## Sn4SrSe5 (Immm), uniaxial [010] strain of -1%
r2SCAN results
lattice constant a: 4.307 Å
lattice constant b: 6.016 Å
lattice constant c: 21.57 Å
density: 5.689 g/cm³
mean distance to the nearest neighbour: 3.009 Å
shortest distance from Sr to its first shell of neighbours: 3.008 Å

## lanthanum dibromide (R3m), biaxially strained by +2.4% in the (0001) plane, cell otherwise fixed
r2SCAN+D3(BJ) results
mean distance to the nearest neighbour: 3.065 Å
shortest distance from Br to its first shell of neighbours: 3.065 Å
longest distance from Br to its first shell of neighbours: 3.065 Å

## Al3P2As (P63mc), constrained to the Ga3P2As lattice
TM results
calculated band gap: 1.7 eV

## L12 InPt3 (Pm-3m), biaxially strained by +1.6% in the (111) plane, cell otherwise fixed
r2SCAN results
density of states within about 0.2 eV of the Fermi level: 0.747 states/eV per atom
mean Fermi velocity: 4.068 10⁵ m/s
energy relative to the unstrained cell: 12.04 meV/atom
mean in-plane stress, positive in tension: 7.048 GPa

## CrPt2Pd (P4/mmm)
r2SCAN results
energy of formation: -0.3 eV per atom

## Zn2RhBa (R-3m)
HSE06 results
density of states within about 0.2 eV of the Fermi level: 0.339 states/eV per atom
shear modulus (Hill average): 15.16 GPa
Young's modulus (Hill average): 41.65 GPa
elastic constant C11: 119.1 GPa
elastic constant C12: 58.85 GPa
elastic constant C13: 20.20 GPa

## yttrium platinum antimonide (F-43m), uniaxial [111] strain of -2.25%
PET-OMAD-S (machine-learned potential) results
energy relative to the unstrained cell: 5.222 meV/atom
uniaxial stress, positive in tension: -3.219 GPa

## ordered Mg0.25Hg0.75O (Pmmm)
PBEsol results
lowest optical phonon at the zone centre (negative if imaginary): -49.76 cm⁻¹